HSE run on Si vacancy near the interface in a HfO2/SiO2/Si(110) stack, 0.6 Å into the Si from interface 4, the lower (110) face of Si against SiO2, at a site bonded to 1 O + 3 Si (remark: one site in one model; a metastable level; includes a wider rearrangement of the stack; not converged with the cell's size; this method missed its lab check) finished: vertical level above valence band of Si (charge +2 to +1) = 0.75 eV, relaxation energy after the vertical transition (charge +2 to +1) = 0.43 eV, vertical level above valence band of Si (charge +1 to +2) = -0.10 eV, relaxation energy after the vertical transition (charge +1 to +2) = 0.42 eV, mass-weighted displacement ΔQ between the charge states (+2/+1) = 2.9 amu^½ Å